Task: estimate the r²SCAN result for Ag replacing Cu (site 3 of 4) in monoclinic Cu₈MgY₃ (Cm) (1/24 substitution).
Answer: substitution energy 0.15 eV

Task: estimate the r²SCAN result for Gd substituting for Ta in double perovskite Sr2AlTaO6 (Fm-3m) (1 in 4) (remark: doubtful: it includes the strain energy of another functional's geometry).
Answer: substitution energy 6.02 eV

Task: estimate the HSE06 result for Ge replacing Al (site 1 of 3) in tetragonal Al₅In (P4/mmm) (1/20 substitution).
Answer: substitution energy 0.38 eV

Task: estimate the GGA-PBEsol result for Mn replacing Nb in tetragonal NbRh (P4/mmm) (1/16 substitution).
Answer: substitution energy 0.36 eV